{"formula": "TaC", "sg": "P-62m", "xc": "DFT (PBEsol)", "remark": "without LO-TO splitting", "highest zone-center phonon frequency [cm-1]": 819}
{"formula": "tetragonal Ti3Fe2Zn", "sg": "P4/mmm", "xc": "hybrid DFT (HSE06)", "volume [Å³/atom]": 13}
{"formula": "rhombohedral ordered GaAs0.6Sb0.4", "sg": "R3m", "xc": "AM05", "theoretical band gap [eV]": 0.0, "expt.": "GaAs0.6Sb0.4 (alloy, F-43m): band gap = 0.95 eV (298 K, E0 transition; flash-evaporated films and bulk samples, optical measurement)"}
{"formula": "trigonal LaPbSbO6", "sg": "P312", "case": "at 20 GPa", "xc": "DFT (r2SCAN)", "change in volume [%]": -12.22}
{"formula": "NaCl-type baria", "xc": "DFT (r2SCAN)", "lattice constant a [Å]": 5.542, "density [g/cm³]": 5.982, "mean distance to the nearest neighbour [Å]": 2.771, "shortest distance from O to its first shell of neighbours [Å]": 2.771, "longest distance from O to its first shell of neighbours [Å]": 2.771, "expt.": "a = 5.524 Å, density = 5.992 g/cm³"}
{"formula": "orthorhombic Ag2MgGeS2Te2", "sg": "Fmm2", "xc": "DFT (r2SCAN)", "volume [Å³/atom]": 27}
{"formula": "MgTiGa2", "sg": "P4/mmm", "case": "+1.6% uniaxial strain along [001], other dimensions held", "xc": "DFT (LDA)", "density of states within about 0.2 eV of the Fermi level [states/eV per atom]": 0.392, "mean Fermi velocity [10⁵ m/s]": 5.128, "energy relative to the unstrained cell [meV/atom]": 2.408, "uniaxial stress, positive in tension [GPa]": 2.958}
{"formula": "triclinic Hg2Zn3CdSe6", "sg": "P1", "xc": "hybrid DFT (HSE06)", "formation energy [eV/atom]": -0.7}
{"formula": "tetragonal ordered Cd0.8Hg0.2S0.8Te0.2", "sg": "I-4m2", "xc": "DFT (r2SCAN)", "formation energy [eV/atom]": -0.6}
{"formula": "tetragonal LiCuGa2Se4", "sg": "I-4", "case": "+1.5% uniaxial strain along [110], other dimensions held", "xc": "HISS", "theoretical smallest direct gap [eV]": 2.496}
{"formula": "triclinic In3BiSb4O12", "sg": "P1", "xc": "SevenNet-l3i5 (machine-learned potential)", "remark": "doubtful: the cell and its end members may not have kept one structure", "energy of mixing from BiSbO3 and InSbO3 in the Pna21 structure [meV/atom]": 10.95}
{"formula": "tetragonal AgCuCdSnS4", "sg": "I-4", "xc": "PET-MAD-S 1.6+D3(BJ) (machine-learned potential)", "volume [Å³/atom]": 22}
{"formula": "monoclinic MnCoNi3", "sg": "Cm", "xc": "MEAM (force field)", "volume [Å³/atom]": 11}
{"formula": "tetragonal ordered Hf0.5Ti1.5MoPt", "sg": "I4mm", "case": "+2.4% biaxial strain in the (110) plane, other dimensions held", "xc": "DFT (r2SCAN)", "remark": "without LO-TO splitting", "highest zone-center phonon frequency [cm-1]": 274}
{"formula": "monoclinic CdAu2Sn", "sg": "Pm", "case": "on the lattice of MgAu2Sn", "xc": "WC", "density of states within about 0.2 eV of the Fermi level [states/eV per atom]": 0.309, "mean Fermi velocity [10⁵ m/s]": 9.536}
{"formula": "half-Heusler YNiBi", "sg": "F-43m", "case": "at 2 GPa", "xc": "DFT (PBEsol)", "volume [Å³/atom]": 21}
{"formula": "trigonal W2Mo4C5Si", "sg": "P3m1", "xc": "optB88-vdW", "remark": "doubtful: it includes the strain energy of another functional's geometry", "formation energy [eV/atom]": -0.2}
{"formula": "trigonal In5GaP5As", "sg": "P3m1", "case": "+2% biaxial strain in the (11-20) plane", "xc": "GFN1-xTB (tight binding)", "lowest optical phonon at the zone centre (negative if imaginary) [cm⁻¹]": 26.77}
{"formula": "rhombohedral disilicon hexabromide (SiBr3)", "sg": "R-3", "case": "at 3 GPa", "xc": "r2SCANh", "theoretical smallest direct gap [eV]": 5.271}
{"formula": "triclinic ordered Al0.5Ga0.5P0.25As0.5Sb0.25", "sg": "P1", "xc": "GFN1-xTB (tight binding)", "bulk modulus [GPa]": 64}
{"formula": "Sr2ZnSbAs", "sg": "Cmc21", "xc": "PET-OMat-S+D3(BJ) (machine-learned potential)", "volume [Å³/atom]": 29}
{"formula": "wurtzite AlAs", "sg": "P63mc", "case": "-3.6% uniaxial strain along [0001], other dimensions held", "xc": "SG4", "energy relative to the unstrained cell [meV/atom]": 14.10, "uniaxial stress, positive in tension [GPa]": -5.542}
{"formula": "orthorhombic carborundum (SiC)", "sg": "Cmmm", "case": "+2.25% shear strain between [010] and [100]", "xc": "r2SCAN+D3(BJ)", "energy relative to the unstrained cell [meV/atom]": 0.301, "shear stress [GPa]": 0.325}
{"formula": "NiRhAl2", "sg": "P4/mmm", "xc": "DFT (PBEsol)", "volume [Å³/atom]": 13}